Relaxed structures from a DFT study of Pb on Ga's site in free-standing monolayer GaSe

They can include metastable forms and reference structures, such as a clean host or a free molecule. Learned potentials proposed many of the starting structures, and made any amorphous part.

A slab (Ga71PbSe72, charge -1), relaxed in rev-vdW-DF2:
144
Lattice="22.7553 0 0 -11.3777 19.7067 0 0 0 21" pbc="T T F"
Se -0.014 2.352 7.655
Se -9.351 18.52 7.665
Se 3.78 2.181 7.887
Se 7.599 2.195 7.852
Se 11.398 2.192 7.892
Se 15.196 2.189 7.927
Se -1.913 5.477 7.922
Se 1.914 5.517 7.868
Se 5.701 5.483 7.852
Se 9.496 5.483 7.878
Se 13.285 5.475 7.905
Se 17.072 5.454 7.923
Se -3.798 8.761 7.894
Se -0.002 8.774 7.879
Se 3.805 8.789 7.865
Se 7.597 8.776 7.894
Se 11.383 8.769 7.907
Se 15.169 8.759 7.916
Se -5.69 12.038 7.895
Se -1.895 12.044 7.893
Se 1.907 12.056 7.899
Se 5.702 12.07 7.903
Se 9.494 12.067 7.93
Se 13.258 12.06 7.926
Se -7.592 15.313 7.927
Se -3.781 15.318 7.88
Se 0.017 15.33 7.899
Se 3.82 15.343 7.942
Se -5.643 18.606 7.87
Se -1.864 18.607 7.864
Se 1.926 18.609 7.901
Se 5.753 18.626 8.049
Se 9.551 18.652 8.049
Se 18.983 2.13 8.053
Se 7.63 15.377 8.052
Se 11.337 15.376 8.059
Ga 7.615 0.004 9.036
Ga 0.312 0.187 9.022
Ga 1.831 3.289 8.997
Ga 5.688 3.284 9.027
Ga 9.484 3.286 9.048
Ga 3.811 6.593 9.036
Ga 7.588 6.571 9.049
Ga -7.613 19.649 9.001
Ga 15.177 0.005 9.121
Ga -1.816 3.265 9.085
Ga 13.291 3.282 9.085
Ga 17.08 3.277 9.142
Ga -3.797 6.577 9.089
Ga 0.005 6.579 9.054
Ga 11.384 6.573 9.073
Ga 15.18 6.563 9.091
Ga -5.684 9.857 9.081
Ga -1.897 9.853 9.068
Ga 1.902 9.856 9.058
Ga 5.693 9.872 9.062
Ga 9.488 9.871 9.087
Ga 13.273 9.866 9.092
Ga -7.58 13.13 9.092
Ga -3.793 13.137 9.069
Ga 0.003 13.139 9.072
Ga 3.803 13.145 9.094
Ga 7.593 13.143 9.124
Ga 11.378 13.155 9.146
Ga -5.677 16.422 9.056
Ga -1.89 16.426 9.058
Ga 1.907 16.428 9.093
Ga -9.458 16.503 9.093
Ga 0.018 19.701 9.061
Ga 5.694 16.426 9.185
Ga 9.49 16.533 9.295
Ga 7.683 19.66 9.292
Ga 7.607 0.005 11.488
Ga 1.846 3.276 11.47
Ga 5.689 3.284 11.48
Ga 9.476 3.286 11.506
Ga 13.28 3.285 11.543
Ga 0.008 6.576 11.51
Ga 3.806 6.582 11.489
Ga 7.584 6.564 11.507
Ga 11.38 6.57 11.53
Ga 15.176 6.563 11.549
Ga 18.949 6.584 11.542
Ga -1.899 9.849 11.527
Ga 1.894 9.844 11.517
Ga 5.674 9.839 11.519
Ga -5.684 9.855 11.539
Ga 9.485 9.859 11.545
Ga -3.797 13.136 11.528
Ga -0.009 13.132 11.528
Ga 15.178 13.116 11.544
Ga -5.676 16.426 11.513
Ga -1.904 16.425 11.517
Ga -7.612 19.667 11.475
Ga -0.019 19.701 11.518
Ga -1.841 3.29 11.566
Ga 17.074 3.271 11.595
Ga 13.272 9.862 11.551
Ga 3.779 13.121 11.553
Ga 7.547 13.079 11.573
Ga 11.37 13.153 11.6
Ga 1.875 16.419 11.552
Ga 5.644 16.397 11.64
Ga -9.444 16.467 11.575
Ga 3.721 19.704 11.57
Ga 9.367 16.456 11.783
Ga 7.555 19.593 11.779
Pb 11.167 19.57 11.819
Se 3.781 2.184 12.608
Se 1.927 5.49 12.646
Se -5.653 18.631 12.648
Se 7.581 2.193 12.675
Se 11.364 2.189 12.692
Se -1.903 5.511 12.693
Se 5.69 5.468 12.675
Se 9.478 5.472 12.692
Se 13.267 5.477 12.718
Se 17.065 5.484 12.745
Se 3.788 8.749 12.697
Se 7.578 8.747 12.694
Se -3.793 8.771 12.722
Se 0 8.76 12.699
Se 11.377 8.751 12.719
Se 15.173 8.76 12.717
Se -5.676 12.033 12.723
Se -1.902 12.038 12.704
Se 1.875 12.024 12.708
Se 5.648 11.986 12.738
Se 13.282 12.037 12.748
Se -7.552 15.299 12.697
Se -3.789 15.326 12.7
Se -0.026 15.318 12.708
Se -1.904 18.613 12.696
Se 1.827 18.605 12.737
Se 15.148 2.193 12.754
Se 18.991 2.204 12.759
Se 9.473 12.023 12.757
Se 7.489 15.195 12.807
Se 3.728 15.291 12.764
Se 11.403 15.347 12.764
Se 5.526 18.597 12.805
Se 0.042 2.444 12.918
Se -9.224 18.517 12.93
Se 8.94 18.304 13.345

A slab (Ga127PbSe128, charge -1), relaxed in r2SCAN+rVV10:
256
Lattice="30.0046 0 0 -15.0023 25.9848 0 0 0 21" pbc="T T F"
Se -0.022 2.334 7.633
Se -12.997 24.803 7.649
Se 7.51 2.166 7.827
Se 11.265 2.166 7.85
Se 5.631 5.421 7.828
Se 9.389 5.421 7.843
Se 3.759 8.69 7.843
Se -5.596 24.894 7.841
Se 3.735 2.155 7.869
Se 15.02 2.167 7.872
Se 18.775 2.162 7.912
Se -1.898 5.414 7.928
Se 13.141 5.419 7.862
Se 16.892 5.414 7.888
Se 20.64 5.404 7.92
Se 24.385 5.382 7.938
Se 1.89 5.461 7.852
Se 22.507 8.649 7.913
Se -3.76 8.66 7.896
Se -0.009 8.676 7.867
Se 7.508 8.674 7.851
Se 11.263 8.673 7.863
Se 15.012 8.669 7.882
Se 18.759 8.661 7.899
Se -5.632 11.907 7.893
Se -1.882 11.912 7.881
Se 1.875 11.921 7.867
Se 5.634 11.929 7.861
Se 9.386 11.926 7.875
Se 13.134 11.924 7.891
Se 16.879 11.918 7.9
Se 20.625 11.909 7.902
Se -7.507 15.155 7.894
Se -3.754 15.156 7.882
Se 0 15.161 7.876
Se 3.756 15.17 7.88
Se 7.51 15.176 7.891
Se 11.261 15.181 7.917
Se 15 15.176 7.925
Se 18.742 15.169 7.916
Se -9.383 18.4 7.899
Se -5.627 18.399 7.882
Se -1.872 18.403 7.876
Se 1.884 18.41 7.887
Se 5.641 18.421 7.919
Se 9.388 18.434 7.94
Se 16.852 18.43 7.944
Se -11.264 21.636 7.935
Se -7.494 21.639 7.869
Se -3.741 21.647 7.867
Se 0.013 21.652 7.879
Se 3.771 21.659 7.917
Se -9.328 24.89 7.855
Se -1.854 24.899 7.859
Se 1.895 24.9 7.887
Se 5.654 24.897 7.936
Se 22.529 2.156 7.956
Se 13.133 18.436 7.963
Se 7.532 21.671 7.979
Se 26.268 2.091 8.088
Se 11.3 21.713 8.11
Se 14.946 21.707 8.099
Se 9.45 24.914 8.107
Se 13.223 24.959 8.112
Ga 7.53 0.002 8.999
Ga 15.014 -0.001 9.03
Ga 0.372 0.227 8.958
Ga 5.623 3.246 8.986
Ga 9.375 3.248 8.996
Ga 13.134 3.249 9.017
Ga 16.889 3.246 9.048
Ga 1.809 3.253 8.965
Ga 0.005 6.505 9.029
Ga 3.766 6.518 9
Ga 7.5 6.495 8.997
Ga 11.258 6.5 9.013
Ga 15.01 6.498 9.035
Ga -1.878 9.743 9.043
Ga 1.877 9.747 9.018
Ga 5.63 9.757 9.011
Ga 9.38 9.751 9.019
Ga 13.132 9.752 9.036
Ga -3.753 12.991 9.045
Ga -0.001 12.994 9.032
Ga 3.754 12.997 9.027
Ga 7.506 13.003 9.033
Ga -5.628 16.238 9.046
Ga -1.876 16.24 9.037
Ga 1.876 16.242 9.039
Ga -7.503 19.487 9.045
Ga -3.749 19.486 9.032
Ga 0.002 19.488 9.039
Ga -9.365 22.737 9.033
Ga -5.622 22.737 9.018
Ga -1.869 22.736 9.025
Ga -11.278 25.926 8.971
Ga -3.736 25.982 9.009
Ga 22.511 0.003 9.141
Ga -1.796 3.225 9.074
Ga 20.648 3.239 9.09
Ga 18.762 6.494 9.061
Ga 22.517 6.482 9.083
Ga 26.247 6.501 9.081
Ga -5.624 9.744 9.061
Ga 16.883 9.749 9.052
Ga 20.633 9.742 9.062
Ga -7.502 12.992 9.056
Ga 11.256 13.005 9.051
Ga 15.004 13.003 9.064
Ga 18.752 12.999 9.063
Ga -9.376 16.243 9.063
Ga 5.63 16.245 9.054
Ga 9.378 16.257 9.072
Ga 13.129 16.264 9.095
Ga 16.871 16.262 9.088
Ga 3.754 19.49 9.065
Ga 7.51 19.497 9.109
Ga 11.258 19.496 9.147
Ga 18.754 19.481 9.086
Ga 1.882 22.738 9.052
Ga 5.638 22.74 9.107
Ga -13.108 22.819 9.087
Ga 3.764 25.979 9.068
Ga 24.392 3.235 9.151
Ga 14.997 19.509 9.159
Ga 9.379 22.739 9.22
Ga 13.141 22.861 9.346
Ga 11.362 25.938 9.34
Ga 7.531 0.005 11.426
Ga 11.256 0 11.44
Ga 1.82 3.228 11.411
Ga 5.627 3.249 11.412
Ga 9.371 3.249 11.428
Ga 13.124 3.25 11.449
Ga 3.766 6.513 11.427
Ga 7.498 6.491 11.429
Ga 11.252 6.496 11.444
Ga 5.626 9.745 11.442
Ga -11.284 25.946 11.417
Ga 14.99 0 11.461
Ga -1.817 3.245 11.53
Ga 16.874 3.25 11.479
Ga 20.633 3.247 11.523
Ga -3.762 6.511 11.507
Ga 0.014 6.504 11.458
Ga 15.002 6.497 11.466
Ga 18.754 6.497 11.492
Ga 22.512 6.489 11.516
Ga -5.623 9.749 11.493
Ga -1.873 9.743 11.475
Ga 1.879 9.742 11.451
Ga 9.376 9.741 11.45
Ga 13.127 9.745 11.468
Ga 16.879 9.746 11.483
Ga 20.631 9.744 11.493
Ga -7.499 12.993 11.487
Ga -3.751 12.992 11.477
Ga -0.001 12.99 11.463
Ga 3.748 12.986 11.458
Ga 7.494 12.981 11.464
Ga 11.251 12.99 11.482
Ga 15.003 12.994 11.495
Ga 18.754 12.996 11.495
Ga -9.369 16.24 11.495
Ga -5.625 16.239 11.477
Ga -1.878 16.238 11.468
Ga 1.868 16.234 11.471
Ga 5.614 16.225 11.485
Ga 9.355 16.216 11.502
Ga 13.128 16.247 11.528
Ga 16.876 16.253 11.521
Ga -11.241 19.469 11.512
Ga -7.499 19.489 11.477
Ga -3.752 19.488 11.463
Ga -0.008 19.485 11.47
Ga 3.733 19.478 11.496
Ga 7.48 19.468 11.542
Ga -9.357 22.744 11.463
Ga -5.623 22.741 11.451
Ga -1.881 22.737 11.457
Ga 1.857 22.735 11.483
Ga 5.596 22.729 11.54
Ga -13.091 22.787 11.543
Ga 3.717 25.979 11.499
Ga 24.387 3.233 11.578
Ga 11.209 19.425 11.568
Ga 14.994 19.508 11.586
Ga 9.324 22.708 11.648
Ga 7.422 25.982 11.563
Pb 14.77 25.824 11.657
Ga 13.006 22.792 11.813
Ga 11.235 25.858 11.806
Se 3.745 2.163 12.525
Se 7.503 2.172 12.587
Se 11.246 2.168 12.595
Se 14.989 2.167 12.621
Se 1.911 5.429 12.57
Se 5.633 5.411 12.588
Se 9.377 5.414 12.591
Se 13.121 5.413 12.612
Se 16.868 5.416 12.638
Se -1.871 5.452 12.631
Se 0.011 8.672 12.624
Se 3.761 8.67 12.606
Se 7.5 8.654 12.597
Se 11.248 8.656 12.613
Se 14.998 8.659 12.631
Se 18.75 8.665 12.649
Se -5.623 11.917 12.647
Se -1.872 11.913 12.63
Se 1.875 11.906 12.616
Se 5.621 11.899 12.617
Se 9.37 11.897 12.624
Se 13.124 11.901 12.641
Se 3.735 15.142 12.631
Se 7.478 15.124 12.647
Se -7.492 15.154 12.648
Se -3.748 15.158 12.634
Se -0.006 15.152 12.628
Se -5.618 18.405 12.631
Se -1.882 18.402 12.627
Se 1.853 18.393 12.64
Se -11.208 21.633 12.639
Se -0.02 21.648 12.63
Se -7.481 21.657 12.626
Se -3.751 21.655 12.615
Se -9.333 24.925 12.574
Se -5.607 24.907 12.606
Se -1.884 24.903 12.615
Se 1.835 24.9 12.644
Se 18.732 2.166 12.654
Se 22.478 2.173 12.722
Se 26.285 2.188 12.722
Se 20.618 5.423 12.667
Se 24.38 5.43 12.698
Se -3.748 8.684 12.657
Se 22.505 8.669 12.656
Se 16.879 11.906 12.65
Se 20.631 11.911 12.65
Se 11.242 15.14 12.659
Se 15.006 15.145 12.672
Se 18.761 15.155 12.659
Se 9.325 18.337 12.707
Se -9.352 18.394 12.661
Se 5.589 18.375 12.665
Se 13.12 18.383 12.728
Se 16.893 18.4 12.703
Se 3.705 21.638 12.664
Se 7.42 21.609 12.741
Se 15.037 21.676 12.73
Se 5.539 24.893 12.704
Se 0.046 2.358 12.823
Se 11.147 21.512 12.791
Se -12.908 24.84 12.84
Se 9.199 24.887 12.786
Se 12.597 24.605 13.367
